1. 6R-TaS2, neutral S-site vacancy (site 2 of 4), 24-atom supercell, Ta-rich conditions: r2SCAN+rVV10 E_form 1.23 eV
2. Sb2 Sn1 Te4 (space group R-3m, no. 166), ultrathin sheet, number of layers: 1: optB88-vdW CBM depth below vacuum 4.51 eV
3. wurtzite AlN (space group P63mc), (10-10) surface, 10.8 Å film: r2SCAN computed smallest valence-to-conduction band gap at the same k-point 3.259 eV; vs lab value: bulk AlN (hexagonal, P63mc): band gap 6.3 eV
4. Ag5 Cu1 Sn2 (space group Pmm2, no. 25): PBEsol+D3(BJ) average DOS within approximately ±0.4 eV of the Fermi level 0.265 states/eV per atom
5. bcc Nb (110), film thickness 18.5 Å: SevenNet-l3i5 (machine-learned potential) surface energy per unit area 1.99 J/m^2; vs lab value: Nb (Im-3m): mean surface energy 2.1 J/m² (high temperature, near melting point)
6. MgSnAs2, (11-20) film, about 9 Å thick (on the ordered crystal's own axes), with Sb for the outermost As: PBE ionisation energy 4.93 eV
7. L11 CoPt (11-20), film thickness 6.7 Å: PBEsol mean nearest-neighbour (NN) spacing 2.499 angstrom, film thickness measured between the outermost atomic centers 5.250 angstrom, minimum interatomic distance 2.389 angstrom
8. HfZrTi2Nb2N6 (space group C2): SCAN (remark: doubtful: it includes the strain energy of another functional's geometry) mixing energy relative to ZrTiNbN3 and HfTiNbN3 in the Imm2 structure 0.309 meV atom⁻¹
9. Ge1 O4 Sn1 (space group Pnc2, no. 30), neutral O-site vacancy (next to 2 Ge and 1 Sn), 24-atom supercell: HSE06 computed largest spacing between adjacent energy levels near the Fermi level 2.229 eV, computed energy separation between the highest filled and lowest empty states 2.229 eV
10. chalcopyrite CuGaSe2: PBE+D3(BJ) (remark: doubtful: it includes the strain energy of another functional's geometry) formation energy per atom -0.42 eV atom⁻¹; vs lab value: formation enthalpy -316.6 kJ/mol, or -0.8203 eV/atom
11. BAl3N4 (space group Pm): PBEsol formation energy per atom -1.28 eV atom⁻¹
12. Ga4 S1 Se2 Te1 (space group P3m1, no. 156): PBEsol+D3 harmonic mean of the directional hole effective masses 0.187 mₑ, polycrystalline shear modulus in the Voigt-Reuss-Hill approximation 20.45 GPa, VRH Young's modulus 50.96 GPa, highest Γ-point phonon frequency of the simulation cell 325.3 cm-1, VRH Poisson's ratio 0.246
13. B1 V1 (110) (space group Fm-3m, no. 225), film thickness 6.1 Å: PBE work function Φ 4.26 eV
14. Ge1 Si1 (space group Cm, no. 8), neutral Si interstitial, 36-atom supercell, Ge-rich conditions: LDA E_form 3.75 eV
15. MoSi2-type Au2Al (space group I4/mmm), (001) surface, 4.4 Å film: PBEsol surface energy per unit area 1.34 J/m^2
16. Cl1 Cu2 N2 Sc1 (space group P-6m2, no. 187), Sr atom occupying a Sc lattice site, 1 out of 4: PBEsol substitution energy E_sub 3.58 eV